Calculated properties

- Hf2ZrNbN4 (P4/mmm), neutral Hf vacancy, 32-atom cell: r2SCAN average nearest-neighbor outward relaxation at the defect site 0.036 Å, largest host-atom relaxation distance 0.137 Å
- wolframite-type MoNiO₄, Pb_{Ni}, 1 of 4 replaced: PBEsol (remark: not the ground state) total spin magnetic moment of the cell 6 μ_B, largest on-site spin moment 1.522 μ_B
- (110) AlIn₂As₃ surface (Cmc2₁), 8.2 Å thick film: optB88-vdW (remark: doubtful: it includes the strain energy of another functional's geometry) surface energy σ 0.60 J/m2
- Ga3Al2AsNP3 (C2221): PBEsol average electron effective mass 0.19 m0
- (100) Zn₃BeTe₄ surface (I4̄2m), 8.9 Å thick film: HISS electron affinity 4.33 eV
- MgSe₂ (C2/m): MACE-MPA-0 (machine-learned potential) average volume per atom 25.2 Å3/atom
- Sn₄Cu₃CaO₁₂ (Im3̄), V_{Sn}×, supercell of 40 atoms: PBEsol total spin magnetic moment of the cell 2 μ_B, largest on-site spin moment 0.183 μ_B
- NiCr₂B₂ (P4/mbm), Cr_{Ni}×, 40 atoms per supercell, pure elements as reference: r2SCAN+rVV10 formation enthalpy -0.18 eV
- Mg6Y2Zr (P6/mmm), (10-10) surface, 7.7 Å film: v2-sregTM work function Φ 3.82 eV
- Ag₂NiCo₅ (Cm), V_{Co}× (site 1 of 5), supercell of 24 atoms: HSE03 density of electronic states g(E) within roughly 0.4 eV on either side of the Fermi level 0.321 states/eV per atom, spin polarisation of the electronic states near the Fermi level -30.66 %, total spin magnetic moment of the cell 30.2 μ_B, largest on-site spin moment 2.153 μ_B
- (112̄0) Zn₄HgSe₂Te₃ surface (R3m), 8.5 Å thick film: MACE-MPA-0 (machine-learned potential) surface energy σ 0.13 J/m2
- ZrHf₂C₂N (P3̄m1), Zr_{Hf}×, supercell of 24 atoms: r2SCAN density of electronic states g(E) within roughly 0.4 eV on either side of the Fermi level 0.152 states/eV per atom
- titanite-type CaGe₂O₅ (C2/c), Co_{Ge} (6-fold site), 1 of 8 replaced: WC theoretical energy of the lowest unoccupied state relative to the highest occupied state 0.361 eV
- (100) AuPtCa₂ surface (P2₁/m), 10.8 Å thick film: HSE06 theoretical bandgap energy 0.00 eV
- (112̄0) InNi₂La surface (R3̄m), 11.1 Å thick film: SCAN+rVV10 density of electronic states g(E) within roughly 0.2 eV on either side of the Fermi level 0.696 states/eV per atom
- (112̄0) V₄C₂PS surface (P6̄m2), 7.6 Å thick film: HSE06 density of electronic states g(E) within roughly 0.2 eV on either side of the Fermi level 0.410 states/eV per atom
- wolframite-type GaTaO4 (P2/c), (010) surface, 5.6 Å film: PBEsol (remark: doubtful: the cells may differ in a second way, such as a distortion that only some of them made, so their differences needn't come from the stated change) surface energy σ 0.71 J/m2
- Al₅AgCo₄ (P4/mmm): HSE06 theoretical bandgap energy 0.00 eV
- SnTaS₂Se₂ (P1̄): r2SCAN+D3(BJ) average volume per atom 23.7 Å3/atom
- PdTiTe₄ (P3̄m1), Pt_{Pd}, 1 of 4 replaced: PBEsol+DMFT maximum PM-phase persistent d-shell moment 0.249 μ_B, largest instantaneous d-shell magnetic moment 1.565 μ_B
- (100) Ga₃NP₂ surface (I4̄m2), 3.6 Å thick film: HSEsol valence band maximum below the vacuum level 5.61 eV
- (112̄0) Ti₃VC₃N surface (R3m), 6.0 Å thick film: PBEsol theoretical bandgap energy 0.00 eV
- (112̄0) Mg₂STe surface (R3m), 10.6 Å thick film: r2SCAN+D4+SOC valence band maximum below the vacuum level 5.66 eV
- Zn₆S₃Se₂Te (P3m1): LDA theoretical energy of the lowest unoccupied state relative to the highest occupied state 0.072 eV